Formula  Symmetry  Case  Method  Remark  E_form [eV]
ordered Si₀.₅Sn₀.₅  P3m1  neutral Si interstitial, 24-site supercell, μ_Si at the Si-rich limit  PET-OMat-S (machine-learned potential)  -  2.94
BaSc₄Si₃  P4/mmm  neutral Si vacancy (5-fold site), 32-atom supercell, elemental reference states  PET-OMAD-S (machine-learned potential)  -  2.43
TiSnTaS₆  P3m1  neutral Ti vacancy, 36-atom supercell, elemental reference states  PBE+D3(BJ)  -  7.49
MnCoF₄  Cmm2  neutral Co vacancy, 24-atom supercell, elemental reference states  GGA-PBE  doubtful  0.52